| Crystal | System | Method | Remark | Result |
|---|---|---|---|---|
| Mg-doped polar orthorhombic HfO2 (Pca2₁) with Mg on 3.12% of cation sites and charge-compensating vacancies on 1.56% of O sites | (111) film, 0% biaxial strain, one Hf31MgO63 SQS, lowest-barrier unconstrained switching path found, 32 f.u. | GGA-PBEsol | not checked against measurements | energy barrier for polarization reversal 38.0 meV per formula unit |
| polar orthorhombic HfO2 (S.G. 29, Pca21), 3.12% O site vacancies, uncompensated | (001) film at 0% biaxial strain, Hf32O62 cell, uniform polarization reversal through the tetragonal structure | HSE06 on r2SCAN+rVV10 geometries | not checked against measurements | energy barrier for polarization reversal 76.5 meV per formula unit |
| Sr-substituted wurtzite ZnO (16.7% cation-site substitution) | zero stress, one Zn40Sr8O48 SQS supercell, best unconstrained minimum-energy path found for switching 48 f.u. | HSE06 on r2SCAN+rVV10 geometries | not checked against measurements | energy barrier for polarization reversal 30.6 meV per formula unit |
| Gd–Ge co-doped polar o-phase HfO2 (Pca2_1) with Gd on 12.5% and Ge on 6.25% of cation sites, compensated by vacancies on 3.12% of O sites | stress-free, one Hf26Gd4Ge2O62 SQS, homogeneous ferroelectric reversal, oxygen shifting across the cation planes via the Pbcm phase | GGA-PBEsol | not checked against measurements; includes an atom's hop to another site | energy barrier for polarization reversal 172.1 meV per formula unit; energy offset of the reversed-polarization state from the starting state, without dopant migration 10.9 meV per formula unit; half of the polarisation reversal 2P_s along the c-axis 74.0 μC/cm2 |
| Bi-doped polar orthorhombic ZrO2 (Pca2₁) with Bi on 12.5% of cation sites and charge-compensating vacancies on 3.12% of O sites | stress-free, one Zr28Bi4O62 SQS, homogeneous ferroelectric reversal, oxygen shifting across the cation planes via the Pbcm phase | GGA-PBEsol | not checked against measurements | energy barrier for polarization reversal 145.0 meV per formula unit; energy offset of the reversed-polarization state from the starting state, without dopant migration 24.4 meV per formula unit; half of the polarisation reversal 2P_s along the c-axis 70.2 μC/cm2 |
| FE o-phase HfO2 (Pca2_1) containing substitutional Al (12.5% of cations, filling adjacent bc cation planes in turn) and compensating O vacancies (3.12% of O sites) | mechanically free, Hf28Al4O62 cell, lowest of the unconstrained pathways found for reversing the polarization of 32 formula units | DFT-LDA | not checked against measurements | energy barrier for polarization reversal 27.5 meV per formula unit |
| Ba-doped polar orthorhombic Hf0.5Zr0.5O2 (Pca2₁) with Ba on 3.12% of cation sites and charge-compensating vacancies on 1.56% of O sites | stress-free, one SQS (Zr16Hf15BaO63), homogeneous switching, polar layers become spacers and spacers become polar | GGA-PBEsol | not checked against measurements | energy barrier for polarization reversal 60.3 meV per formula unit; energy offset of the reversed-polarization state from the starting state, without dopant migration 25.5 meV per formula unit; half of the polarisation reversal 2P_s along the c-axis 49.2 μC/cm2 |
| Sr-doped polar orthorhombic ZrO2 (Pca2₁) with Sr on 3.12% of cation sites and charge-compensating vacancies on 1.56% of O sites | (111) film, +1% biaxial strain, Zr31SrO63 SQS cell, homogeneous polarization switching via the tetragonal phase | DFT-LDA | not checked against measurements | energy barrier for polarization reversal 26.4 meV per formula unit; energy offset of the reversed-polarization state from the starting state, without dopant migration 18.7 meV per formula unit; half of the polarisation reversal 2P_s along the c-axis 48.1 μC/cm2 |
| wurtzite Al0.75Sc0.25N alloyed with Ca and Hf at 2.08% and 2.08% of the cation sites, respectively | zero stress, one Al34Sc12HfCaN48 SQS supercell, best unconstrained minimum-energy path found for switching 48 f.u. | r2SCAN+rVV10 | not checked against measurements | energy barrier for polarization reversal 74.9 meV per formula unit |
| polar orthorhombic (Pca21) ZrO2 with Sc on 12.5% of the cation sites and F on 6.25% of the anion sites | stress-free, one quasi-random Zr28Sc4O60F4 cell, uniform polarization reversal through the tetragonal structure | GGA-PBEsol | not checked against measurements | energy barrier for polarization reversal 48.8 meV per formula unit; energy offset of the reversed-polarization state from the starting state, without dopant migration 5.9 meV per formula unit; half of the polarisation reversal 2P_s along the c-axis 49.5 μC/cm2 |
| wurtzite GaN alloyed with Mg and Ta at 25% and 12.5% of the cation sites, respectively | σ = 0, Ga30Mg12Ta6N48 SQS (one configuration), homogeneous P reversal, wurtzite → h-BN-like → inverted wurtzite | HSE06 on r2SCAN+rVV10 geometries | not checked against measurements | energy barrier for polarization reversal 218.2 meV per formula unit |
| La-doped polar orthorhombic Hf0.5Zr0.5O2 (Pca2₁) with La on 6.25% of cation sites and charge-compensating vacancies on 1.56% of O sites | stress-free, single Hf15Zr15La2O63 special quasirandom structure, collective polarization reversal through the nonpolar tetragonal intermediate | HSE06 on r2SCAN+rVV10 geometries | not checked against measurements; the tetragonal structure is distorted | energy barrier for polarization reversal 52.4 meV per formula unit |
| wurtzite AlN alloyed with Ca and Hf at 12.5% and 12.5% of the cation sites, respectively | zero stress, one Al36Ca6Hf6N48 SQS supercell, best unconstrained minimum-energy path found for switching 48 f.u. | HSE06 on r2SCAN+rVV10 geometries | not checked against measurements | energy barrier for polarization reversal 58.5 meV per formula unit |
| wurtzite AlN alloyed with Mg and Hf at 16.7% and 16.7% of the cation sites, respectively | zero stress, one Al32Mg8Hf8N48 SQS supercell, best unconstrained minimum-energy path found for switching 48 f.u. | HSE06 on r2SCAN+rVV10 geometries | not checked against measurements | energy barrier for polarization reversal 58.9 meV per formula unit |
| polar Pca2₁ phase of ZrO2 with 6.25 cat.% Ti | (001) epitaxial film, biaxial strain of +3%, alloy modelled by one Zr30Ti2O64 SQS, spatially uniform switching where the spacer layers turn polar and the polar layers turn into spacers | r2SCAN+rVV10 | not checked against measurements; the path passes a structure below both polar states | energy barrier for polarization reversal 0.3 meV per formula unit |
| polar Pca2₁ phase of HfO2 with 6.25 cat.% Ce | (001) film, -2% biaxial strain, one Hf30Ce2O64 SQS, lowest-barrier unconstrained switching path found, 32 f.u. | GGA-PBEsol | not checked against measurements; the path passes a structure below both polar states | energy barrier for polarization reversal 34.0 meV per formula unit |
| Mg-substituted wurtzite ZnO (33.3% cation-site substitution) | (0001)-oriented film at -2% epitaxial strain, biaxial, one Zn32Mg16O48 special quasirandom structure, uniform switching through the hexagonal layered (h-BN-type) phase | DFT-LDA | not checked against measurements | energy barrier for polarization reversal 328.1 meV per formula unit; energy offset of the reversed-polarization state from the starting state, without dopant migration -0.1 meV per formula unit |
| B-substituted wurtzite GaN (25% cation-site substitution) | zero stress, one Ga36B12N48 SQS supercell, best unconstrained minimum-energy path found for switching 48 f.u. | GGA-PBEsol | not checked against measurements | energy barrier for polarization reversal 94.0 meV per formula unit |
| Al–Ce co-doped polar o-phase Hf0.5Zr0.5O2 (Pca2_1) with Al on 6.25% and Ce on 3.12% of cation sites, compensated by vacancies on 1.56% of O sites | zero stress, one Zr15Hf14Al2CeO63 SQS supercell, best unconstrained minimum-energy path found for switching 32 f.u. | r2SCAN+rVV10 | not checked against measurements | energy barrier for polarization reversal 26.6 meV per formula unit |
| Zn-doped polar orthorhombic ZrO2 (Pca2₁) with Zn on 3.12% of cation sites and charge-compensating vacancies on 1.56% of O sites | stress-free, single Zr31ZnO63 special quasirandom structure, collective polarization reversal through the nonpolar tetragonal intermediate | HSE06 on r2SCAN+rVV10 geometries | not checked against measurements | energy barrier for polarization reversal 28.5 meV per formula unit |
| wurtzite AlN alloyed with Zn and Ti at 8.33% and 8.33% of the cation sites, respectively | zero stress, one Al40Zn4Ti4N48 SQS supercell, best unconstrained minimum-energy path found for switching 48 f.u. | HSE06 on r2SCAN+rVV10 geometries | not checked against measurements | energy barrier for polarization reversal 77.1 meV per formula unit |
| polar Pca2₁ phase of HfO2 with 6.25 cat.% Ti | (111) film, +2% biaxial strain, one Hf30Ti2O64 SQS, lowest-barrier unconstrained switching path found, 32 f.u. | HSE06 on r2SCAN+rVV10 geometries | not checked against measurements | energy barrier for polarization reversal 49.8 meV per formula unit |
| polar orthorhombic (Pca21) Hf0.5Zr0.5O2 with La on 3.12% of the cation sites and Ta on 3.12% of the cation sites | stress-free, one quasi-random Hf15Zr15LaTaO64 cell, uniform polarization reversal with oxygen crossing the cation planes, through Pbcm | r²SCAN | not checked against measurements | energy barrier for polarization reversal 155.7 meV per formula unit; energy offset of the reversed-polarization state from the starting state, without dopant migration 1.1 meV per formula unit; half of the polarisation reversal 2P_s along the c-axis 68.9 μC/cm2 |
| Ca-doped, O-deficient Pca2_1 ZrO2 with Ca on 3.12% of cation sites and O vacancies on 1.56% (charge-compensating) plus 1.56% (uncompensated) of the O sites | stress-free, one Zr31CaO62 SQS, homogeneous ferroelectric reversal, oxygen shifting across the cation planes via the Pbcm phase | r2SCAN+rVV10 | not checked against measurements | energy barrier for polarization reversal 127.2 meV per formula unit; energy offset of the reversed-polarization state from the starting state, without dopant migration 8.1 meV per formula unit; half of the polarisation reversal 2P_s along the c-axis 65.5 μC/cm2 |
| polar orthorhombic (Pca21) ZrO2 with Mg on 3.12% of the cation sites and compensating vacancies on 1.56% of the O sites | stress-free, one quasi-random Zr31MgO63 cell, uniform polarization reversal through the tetragonal structure | HSE06 on r2SCAN+rVV10 geometries | not checked against measurements | energy barrier for polarization reversal 30.5 meV per formula unit |
| In-doped polar orthorhombic ZrO2 (Pca2₁) with In on 6.25% of cation sites and charge-compensating vacancies on 1.56% of O sites | stress-free, one SQS (Zr30In2O63), homogeneous switching, polar layers become spacers and spacers become polar | DFT-LDA | not checked against measurements | energy barrier for polarization reversal 33.6 meV per formula unit; energy offset of the reversed-polarization state from the starting state, without dopant migration 11.7 meV per formula unit; half of the polarisation reversal 2P_s along the c-axis 52.1 μC/cm2 |
| Y-doped polar orthorhombic Hf0.5Zr0.5O2 (Pca2₁) with Y on 6.25% of cation sites and charge-compensating vacancies on 1.56% of O sites | (001) epitaxial film, biaxial strain of +1%, alloy modelled by one Hf15Zr15Y2O63 SQS, spatially uniform switching where the spacer layers turn polar and the polar layers turn into spacers | HSE06 on r2SCAN+rVV10 geometries | not checked against measurements; may be too low, as this method's own top may lie elsewhere | energy barrier for polarization reversal 21.8 meV per formula unit |
| wurtzite ZnO with Mg on 33.3% of the cation sites | stress-free, one quasi-random Zn32Mg16O48 cell, uniform polarization reversal through the layered hexagonal structure | r2SCAN+rVV10 | not checked against measurements | energy barrier for polarization reversal 51.2 meV per formula unit; energy offset of the reversed-polarization state from the starting state, without dopant migration -0.1 meV per formula unit |
| polar orthorhombic (Pca21) ZrO2 with Gd on 3.12% of the cation sites and Nb on 3.12% of the cation sites | stress-free, one quasi-random Zr30GdNbO64 cell, uniform polarization reversal with the polar and spacer layers swapping roles | r²SCAN | not checked against measurements; another path to the same state is lower | energy barrier for polarization reversal 71.8 meV per formula unit |
| scandium-doped wurtzite AlN, 25% of cation sites, column-ordered along the c direction | mechanically free, Al36Sc12N48 cell, lowest of the unconstrained pathways found for reversing the polarization of 48 formula units | r²SCAN | not checked against measurements | energy barrier for polarization reversal 74.1 meV per formula unit |
| La–Gd co-doped polar o-phase HfO2 (Pca2_1) with La on 3.12% and Gd on 3.12% of cation sites, compensated by vacancies on 1.56% of O sites | zero stress, one Hf30LaGdO63 SQS supercell, best unconstrained minimum-energy path found for switching 32 f.u. | GGA-PBEsol | not checked against measurements | energy barrier for polarization reversal 45.8 meV per formula unit |
| polar orthorhombic (Pca21) ZrO2 with Ba on 3.12% of the cation sites and compensating vacancies on 1.56% of the O sites | (111) film at -1% biaxial strain, one quasi-random Zr31BaO63 cell, lowest unconstrained path found for polarization reversal in 32 formula units | HSE06 on r2SCAN+rVV10 geometries | not checked against measurements | energy barrier for polarization reversal 37.5 meV per formula unit |